According to SevenNet-0 (machine-learned potential), PtCuO2 (R-3m) has a lowest optical phonon frequency at Γ (imaginary shown as negative) of 100.5 cm-1.
According to HISS, MoPt₂Cd (P4/mmm) (lattice fixed to that of CrPt₂Cd) has a computed VBM–CBM gap of 0.00 eV.
At the PET-OMAD-S (machine-learned potential) level, Ga₄NP₂As (P3m1) (P3m1 ordered phase, 40% dissimilar pairs) shows a volume per atom of 18.4 A^3/atom.
According to mTASK, Ba₃SnO₄ (Amm2) has a direction-averaged hole mass mh (harmonic mean) of 0.720 m_0 and a median of the energy distribution of optical transitions of 9.287 eV.
According to WC, ordered Sr₀.₂₅Ca₀.₇₅O (Pm-3m) has an isotropic shear modulus μ (Hill approximation) of 72.85 GPa, a Young's modulus (Voigt–Reuss–Hill average) of 178.7 GPa, an elastic stiffness coefficient c11 of 215.0 GPa, an elastic stiffness coefficient c12 of 55.93 GPa and an elastic stiffness coefficient c44 of 68.72 GPa.
At the PBEsol+DMFT level, Co2Ni9As (P4/mmm) (-2.4% biaxial strain in the (001) plane, other dimensions held) shows a computed VBM–CBM gap of 0.00 eV.
According to PET-OMAD-S (machine-learned potential), ZnIn₃AsSe₄ (P1) (P1 ordered phase, 39% dissimilar pairs) has a formation enthalpy of -0.47 eV/atom.
According to SCAN, C40 vanadium disilicide (P6₂22) ((11-20) in-plane biaxial strain of +0.5%) has a computed VBM–CBM gap of 0.00 eV. Measurements on unstrained VSi2 (P6222) find a band gap of 0 eV (a metal, no gap).